[r²SCAN shifted to the HSE06 gap] K2ZrF6 (C2/c): long-wavelength refractive index = 1.50, optical dielectric constant = 2.24, real part of the complex refractive index at 589 nm = 1.51, long-wavelength birefringence = 0.034, refractive-index anisotropy at 589 nm = 0.036, Abbe no. = 90; vs observed: refractive index = 1.455 (monoclinic, at 589 nm)
[r²SCAN shifted to the HSE06 gap] TlCaZrF7 (Cmcm): long-wavelength refractive index = 1.59, optical dielectric constant = 2.52, real part of the complex refractive index at 589 nm = 1.61, long-wavelength birefringence = 0.012, refractive-index anisotropy at 589 nm = 0.014, Abbe no. = 50
[r²SCAN+rVV10 shifted to the HSE06 gap] C4H16Cl4CuN2O2 (C2/c): long-wavelength refractive index = 1.64, optical dielectric constant = 2.68, real part of the complex refractive index at 589 nm = 1.67, long-wavelength birefringence = 0.055, refractive-index anisotropy at 589 nm = 0.071, Abbe no. = 23
[r²SCAN+rVV10 shifted to the HSE06 gap] C4H8N10O6 (P-1): long-wavelength refractive index = 1.83, optical dielectric constant = 3.35, real part of the complex refractive index at 589 nm = 1.90, long-wavelength birefringence = 0.368, refractive-index anisotropy at 589 nm = 0.407, Abbe no. = 13